First-principles data

the reaction Ni(CH2CHCH2)2* + H* → Ni(CH2CHCH2)* + CH3CHCH2* on Al/Ni-terminated NiAl(110)
functional: rev-vdW-DF2
transition-state Ni–C bond length for the bond being broken: 2.34 Å
d(C–H) at the transition state for the incipient bond: 1.50 Å
TS imaginary mode frequency with a frozen slab (absolute value): 821 cm-1
total net Bader charge of the adsorbed species in the TS geometry: -0.86 e
ZPE correction to the forward barrier: 0.00 eV

the reaction Ni(CH2CCH2)* → Ni* + CH2CCH2* on Ni-terminated δ-Ni2Si(100) (axes b < a < c)
functional: rev-vdW-DF2
transition-state Ni–C bond length for the bond being broken: 2.54 Å
TS imaginary mode frequency with a frozen slab (absolute value): 89 cm-1
total net Bader charge of the adsorbed species in the TS geometry: -0.43 e
ZPE correction to the forward barrier: -0.03 eV

the reaction Ni(CO)4* → Ni(CO)3* + CO* on Ni/Si-terminated NiSi(111)
functional: rev-vdW-DF2
transition-state Ni–C bond length for the bond being broken: 2.79 Å
TS imaginary mode frequency with a frozen slab (absolute value): 86 cm-1
total net Bader charge of the adsorbed species in the TS geometry: -2.44 e
ZPE correction to the forward barrier: -0.03 eV

reaction Ni(EtCp)* → Ni* + (EtCp)* on Ni(111)
functional: rev-vdW-DF2
remark: the saddle has no imaginary mode on a rigid slab; DFT didn't follow the whole path
transition-state Ni–C bond length for the bond being broken: 2.78 Å
total net Bader charge of the adsorbed species in the TS geometry: -0.30 e
ZPE correction to the forward barrier: -0.10 eV

reaction Ni(CH2CHCH2)(Cp)* → Ni(Cp)* + CH2CHCH2* on Si-terminated NiSi2(111)
functional: rev-vdW-DF2
remark: DFT didn't follow the whole path
transition-state Ni–C bond length for the bond being broken: 2.82 Å
TS imaginary mode frequency with a frozen slab (absolute value): 89 cm-1
total net Bader charge of the adsorbed species in the TS geometry: -0.74 e
ZPE correction to the forward barrier: -0.05 eV